Calculated properties

crystal  symmetry  case  theory  result
tetragonal InGa2P2As  I-4m2  at 1.5 GPa  r2SCAN  lowest optical phonon at the zone centre (negative if imaginary) 73.34 cm⁻¹; mean lattice thermal conductivity at 300 K 37.99 W/(m K); lattice thermal conductivity across the c axis at 300 K 41.24 W/(m K); mean lattice thermal conductivity at 300 K with a single isotope of each element 38.80 W/(m K)
rhombohedral MgCdZnS3  R3m  -  SevenNet-l3i5+D3(BJ) (machine-learned potential)  lowest optical phonon at the zone centre (negative if imaginary) 41.77 cm⁻¹
triclinic ordered Cu2ZnSnSe3.5S0.5  P1  -  PET-MAD-S 1.6 (machine-learned potential)  lowest optical phonon at the zone centre (negative if imaginary) 43.95 cm⁻¹
GaS  Fmm2  -  LDA  lowest optical phonon at the zone centre (negative if imaginary) 68.29 cm⁻¹
CaMg2H6  P4/mmm  -  vdW-DF-C09  lowest optical phonon at the zone centre (negative if imaginary) 159.7 cm⁻¹
tetragonal Ti4RuPd  P4/mmm  -3% biaxial strain in the (001) plane  r2SCAN  lowest optical phonon at the zone centre (negative if imaginary) 102.0 cm⁻¹
tetragonal BaCuSeF  P4/nmm  -  PBEsol  lowest optical phonon at the zone centre (negative if imaginary) 14.99 cm⁻¹
monoclinic lead(IV) chloride  C2/c  at 3 GPa  HSE06+D3(BJ)  lowest optical phonon at the zone centre (negative if imaginary) 39.55 cm⁻¹